Computed values

At the LAK on r2SCAN geometries level, an In atom (bonded to 6 O; 3.71 Å from the defect) at interstitial H (charge +1; as a hydroxyl; nearest metals In at 2.5 Å, In at 2.7 Å, Ga at 2.7 Å, Ga at 2.9 Å and In at 3.1 Å) in amorphous form of InGaZnO4 (remark: such values missed their lab check, which had only other elements; a learned potential made the glass) shows a QCC C_Q for In-115 of 214 MHz. At the LAK on r2SCAN geometries level, an In atom (bonded to 6 O; 3.87 Å from the defect) at an O vacancy holding one H (charge -1; as H on metal; the missing O was bonded to 1 In, 1 Ga and 1 Zn; nearest metals Zn at 1.9 Å, In at 2.2 Å, Ga at 2.4 Å, Ga at 3.0 Å and Ga at 3.4 Å) in amorphous phase of In-Ga-Zn-O with 2:1:1 cation stoichiometry (remark: such values missed their lab check, which had only other elements; a learned potential made the glass; metals trap two of the electrons, and in HSE06 such forms are almost never as stable as charge +1; includes a lasting rearrangement of the glass) shows a QCC C_Q for In-115 of 107 MHz.